DFT results

According to r²SCAN+rVV10 with HSE06 band edges, Fm-3m Ar(100) on Fm-3m MgS(100) has a valence offset (film less substrate) of -5.35 eV and a conduction offset (film less substrate) of 1.23 eV. At the r²SCAN+rVV10 with HSE06 band edges level, the orthorhombic Ta5B6 (111)/orthorhombic SnS (100) contact (remark: this method failed a lab check: a barrier's change between two metals on one substrate) shows an electron barrier of 0.378 eV and a hole barrier of 0.851 eV. According to r²SCAN, Ca2CdAs2 in Cm has a bulk modulus of 50 GPa. At the r²SCAN+rVV10 level, 1L-MoS2/1L-GaSe shows a binding energy of 14.7 meV/Å², a spacing of 3.51 Å and an interface dipole of 0.0743 eV.